With HSE06 on r2SCAN geometries, we obtain for an O atom (bonded to 1 In and 2 Ga; 2.52 Å from the defect) at an O vacancy holding one H (charge -1; as H on metal; the missing O was bonded to 2 Ga and 1 Zn; nearest metals Ga at 1.4 Å, Ga at 1.4 Å, Zn at 1.9 Å, Ga at 3.8 Å and In at 3.8 Å) in low-density amorphous structure of InGaZnO4 at 5.24 grams per cubic centimetre (remark: such values missed their lab check; a learned potential made the glass; metals trap two of the electrons, and in HSE06 such forms are almost never as stable as charge +1) a ¹⁷O quadrupolar coupling constant C_Q of 5.16 MHz.